{"compound": "Hg2GeSe4", "space_group": "I-4", "method": "r2SCAN+rVV10", "density [g/cm³]": 7.09, "energy above competing phases [meV/atom]": -13, "cohesive energy [eV/atom]": 2.62, "measured": "density 7.179 g/cm³ (tetragonal, low-temperature modification, calculated from X-ray cell)"}
{"compound": "ordered AgIn0.5Ga0.5Te2", "space_group": "I-4", "method": "r2SCAN meta-GGA", "density [g/cm³]": 5.84, "energy above competing phases [meV/atom]": 2, "cohesive energy [eV/atom]": 2.86}
{"compound": "OsBe2B2", "space_group": "Imm2", "method": "DFT (PBE)", "density [g/cm³]": 9.07, "energy above competing phases [meV/atom]": 136, "cohesive energy [eV/atom]": 5.74, "states at Fermi level [per eV per atom]": 0.21}
{"compound": "F6IrV", "space_group": "Fm-3m", "method": "r2SCAN meta-GGA", "density [g/cm³]": 4.89, "energy above competing phases [meV/atom]": 136, "cohesive energy [eV/atom]": 4.45}
{"compound": "HgNb2SnTi4", "space_group": "Pmmm", "method": "r2SCAN meta-GGA", "density [g/cm³]": 8.07, "cohesive energy [eV/atom]": 4.58, "states at Fermi level [per eV per atom]": 1.07}
{"compound": "Cd2O6SrTe", "space_group": "P21", "method": "r2SCAN+rVV10", "density [g/cm³]": 6.84, "energy above competing phases [meV/atom]": 20, "cohesive energy [eV/atom]": 4.21}
{"compound": "CoF8Ti", "space_group": "Imm2", "method": "r2SCAN+U", "density [g/cm³]": 3.62, "energy above competing phases [meV/atom]": 42}
{"compound": "AgTaS3", "space_group": "Cmcm", "method": "r2SCAN meta-GGA", "density [g/cm³]": 6.86, "energy above competing phases [meV/atom]": 0, "cohesive energy [eV/atom]": 4.74, "states at Fermi level [per eV per atom]": 0.01, "measured": "AgTaS3 (phase not stated): density 6.82 g/cm³ (orthorhombic, layered)"}